DFT results

bare Ru(0001) versus amorphous Ta2O5 with 4.7 OH per nm², initial uptake of (2,4-dimethylpentadienyl)(ethylcyclopentadienyl)ruthenium with no inhibitor, precursor at 10 Pa; transition-state theory on r²SCAN+rVV10 (no better than guessing on published processes) (remark: this method missed its lab check on sticking probabilities; first steps on ideal surfaces, not a film's selectivity; one patch of a glass that a learned potential made; the slab has a lower form; this approach missed its lab check on selectivity; uptake on Ru(0001) may be too high; uptake on Ta2O5 may be too low); log10 of the ratio of the uptake rate on Ru(0001) to that on Ta2O5 at 250 °C: 8.2; log10 of the ratio of the uptake rate on Ru(0001) to that on Ta2O5 at 350 °C: 6.7